{"compound": "HgZn2Pb", "space_group": "F-43m", "method": "PET-OMat-S (machine-learned potential)", "single-crystal elastic constant C11 [GPa]": 29.24, "single-crystal elastic constant C12 [GPa]": 39.30, "single-crystal elastic constant C44 [GPa]": -62.98}
{"compound": "LaPbGe", "space_group": "P-6m2", "method": "PET-OMat-S (machine-learned potential)", "single-crystal elastic constant C11 [GPa]": 67.08, "single-crystal elastic constant C12 [GPa]": 84.15, "single-crystal elastic constant C13 [GPa]": 25.92, "single-crystal elastic constant C33 [GPa]": 76.76, "single-crystal elastic constant C44 [GPa]": 17.65}
{"compound": "Cs4InNbBr12", "space_group": "R-3m, No. 166", "method": "PET-MAD-S 1.6 (machine-learned potential)", "single-crystal elastic constant C11 [GPa]": 16.01, "single-crystal elastic constant C12 [GPa]": 5.33, "single-crystal elastic constant C13 [GPa]": 6.01, "single-crystal elastic constant C33 [GPa]": 18.41, "single-crystal elastic constant C44 [GPa]": 1.87}
{"compound": "sodium oxide", "space_group": "Pn-3m, No. 224", "method": "DFT (LDA)", "single-crystal elastic constant C11 [GPa]": 29.99, "single-crystal elastic constant C12 [GPa]": 36.76, "single-crystal elastic constant C44 [GPa]": 14.52}
{"compound": "ordered Sc0.75In0.25N", "space_group": "Pm-3m, No. 221", "method": "DFT-PBE", "remark": "doubtful", "single-crystal elastic constant C11 [GPa]": 332.9, "Hill-averaged Poisson ratio": 0.219, "longitudinal sound speed in the polycrystalline material [km/s]": 8.233}
{"compound": "Cd3In", "space_group": "Pm-3m, No. 221", "method": "SevenNet-0 (machine-learned potential)", "single-crystal elastic constant C11 [GPa]": 35.18, "single-crystal elastic constant C12 [GPa]": 34.98, "single-crystal elastic constant C44 [GPa]": -6.47}
{"compound": "PdAg2Sn", "space_group": "Fm-3m, No. 225", "method": "DFT-PBE", "remark": "doubtful: the cell is unstable against strain in DFT", "single-crystal elastic constant C11 [GPa]": 81.95, "single-crystal elastic constant C12 [GPa]": 100.9, "single-crystal elastic constant C44 [GPa]": 49.83}
{"compound": "gamma-lanthanum", "method": "DFT-PBEsol", "remark": "doubtful: the cell is unstable against strain in DFT", "single-crystal elastic constant C11 [GPa]": -13.76, "single-crystal elastic constant C12 [GPa]": 50.51, "single-crystal elastic constant C44 [GPa]": 5.39, "experiment": "C44 = 10 GPa (bcc, bcc phase, stabilised by temperature)"}
{"compound": "TlYTe2", "space_group": "I4/mcm, No. 140", "method": "PET-OMAD-S (machine-learned potential)", "remark": "doubtful: the cell is unstable against strain in DFT", "single-crystal elastic constant C11 [GPa]": 35.79, "single-crystal elastic constant C12 [GPa]": 12.63, "single-crystal elastic constant C13 [GPa]": 18.82, "single-crystal elastic constant C33 [GPa]": 73.78, "single-crystal elastic constant C44 [GPa]": -28.66}
{"compound": "IrCu2Ti", "space_group": "F-43m", "method": "SevenNet-0 (machine-learned potential)", "single-crystal elastic constant C11 [GPa]": 171.4, "single-crystal elastic constant C12 [GPa]": 174.3, "single-crystal elastic constant C44 [GPa]": 43.44}
{"compound": "bcc cobalt", "method": "DFT (LDA)", "remark": "doubtful: the cell is unstable against strain in DFT", "single-crystal elastic constant C11 [GPa]": 202.8, "single-crystal elastic constant C12 [GPa]": 288.0, "single-crystal elastic constant C44 [GPa]": 162.6}
{"compound": "CdSn3O4", "space_group": "P4mm, No. 99", "method": "PBE+D3(BJ)", "remark": "doubtful: the cell is unstable against strain in DFT", "single-crystal elastic constant C11 [GPa]": 70.79, "single-crystal elastic constant C12 [GPa]": 69.83, "single-crystal elastic constant C13 [GPa]": 15.77, "single-crystal elastic constant C33 [GPa]": 30.01, "single-crystal elastic constant C44 [GPa]": -63.96}
{"compound": "In2GaSbN4", "space_group": "P3m1, No. 156", "method": "MACE-MPA-0 (machine-learned potential)", "single-crystal elastic constant C11 [GPa]": 167.4, "single-crystal elastic constant C12 [GPa]": 84.65, "single-crystal elastic constant C13 [GPa]": 82.73, "single-crystal elastic constant C33 [GPa]": 209.5, "single-crystal elastic constant C44 [GPa]": 1.56}
{"compound": "ScB4N5", "space_group": "R3m, No. 160", "method": "MACE-MPA-0 (machine-learned potential)", "single-crystal elastic constant C11 [GPa]": 546.6, "single-crystal elastic constant C12 [GPa]": 172.6, "single-crystal elastic constant C13 [GPa]": 149.3, "single-crystal elastic constant C33 [GPa]": 622.8, "single-crystal elastic constant C44 [GPa]": -294.9}
{"compound": "Cs3HoBr6", "space_group": "Fm-3m", "method": "SevenNet-l3i5 (machine-learned potential)", "single-crystal elastic constant C11 [GPa]": 29.63, "single-crystal elastic constant C12 [GPa]": 3.61, "single-crystal elastic constant C44 [GPa]": -0.61}
{"compound": "LaAl2BO6", "space_group": "R32, No. 155", "method": "MACE-MPA-0 (machine-learned potential)", "single-crystal elastic constant C11 [GPa]": 190.9, "single-crystal elastic constant C12 [GPa]": 237.8, "single-crystal elastic constant C13 [GPa]": 36.10, "single-crystal elastic constant C33 [GPa]": 264.9, "single-crystal elastic constant C44 [GPa]": -22.37}
{"compound": "MgReAs2", "space_group": "R3m, No. 160", "method": "PET-OMAD-S (machine-learned potential)", "single-crystal elastic constant C11 [GPa]": 121.5, "single-crystal elastic constant C12 [GPa]": 114.2, "single-crystal elastic constant C13 [GPa]": 43.30, "single-crystal elastic constant C33 [GPa]": 59.57, "single-crystal elastic constant C44 [GPa]": -19.42}
{"compound": "Co2Pt2VGe", "space_group": "P-6m2", "method": "MACE-MPA-0 (machine-learned potential)", "single-crystal elastic constant C11 [GPa]": 233.8, "single-crystal elastic constant C12 [GPa]": 255.1, "single-crystal elastic constant C13 [GPa]": 106.3, "single-crystal elastic constant C33 [GPa]": 299.1, "single-crystal elastic constant C44 [GPa]": 27.70}
{"compound": "lanthanum scandate", "space_group": "P3m1, No. 156", "method": "DFT (LDA)", "remark": "doubtful: the cell is unstable against strain in DFT", "single-crystal elastic constant C11 [GPa]": 212.8, "single-crystal elastic constant C12 [GPa]": 171.5, "single-crystal elastic constant C13 [GPa]": 95.80, "single-crystal elastic constant C33 [GPa]": 163.1, "single-crystal elastic constant C44 [GPa]": 75.07}
{"compound": "KCu3VS4", "space_group": "P-43m, No. 215", "method": "MACE-MPA-0 (machine-learned potential)", "single-crystal elastic constant C11 [GPa]": 69.71, "single-crystal elastic constant C12 [GPa]": 34.48, "single-crystal elastic constant C44 [GPa]": -6.16}
{"compound": "Mg4PbSi", "space_group": "R3m, No. 160", "method": "MACE-MPA-0 (machine-learned potential)", "single-crystal elastic constant C11 [GPa]": 58.76, "single-crystal elastic constant C12 [GPa]": 31.77, "single-crystal elastic constant C13 [GPa]": 25.46, "single-crystal elastic constant C33 [GPa]": 43.30, "single-crystal elastic constant C44 [GPa]": -4.79}
{"compound": "PbMgS2", "space_group": "P3m1", "method": "DFT (LDA)", "single-crystal elastic constant C11 [GPa]": 54.06, "single-crystal elastic constant C12 [GPa]": 34.03, "single-crystal elastic constant C13 [GPa]": 36.13, "single-crystal elastic constant C33 [GPa]": 79.11, "single-crystal elastic constant C44 [GPa]": -66.21}
{"compound": "TaWGe2", "space_group": "P4/mmm, No. 123", "method": "MACE-MPA-0 (machine-learned potential)", "single-crystal elastic constant C11 [GPa]": 169.6, "single-crystal elastic constant C12 [GPa]": 186.2, "single-crystal elastic constant C13 [GPa]": 44.25, "single-crystal elastic constant C33 [GPa]": 368.8, "single-crystal elastic constant C44 [GPa]": 10.07}
{"compound": "InAuO", "space_group": "P4/mmm, No. 123", "method": "SevenNet-l3i5 (machine-learned potential)", "remark": "doubtful: it relaxed to a cell whose proportions differ from the given one's by over 8%", "single-crystal elastic constant C11 [GPa]": 159.1, "single-crystal elastic constant C12 [GPa]": 139.4, "single-crystal elastic constant C13 [GPa]": 6.21, "single-crystal elastic constant C33 [GPa]": 153.5, "single-crystal elastic constant C44 [GPa]": 10.70}